DFT results

MACE-MPA-0 (machine-learned potential) predicts that Mn2FeCo (P4/mmm) (-1% uniaxial strain along [001]) has an energy relative to the unstrained cell of 0.532 meV/atom and a uniaxial stress, positive in tension of -1.506 GPa.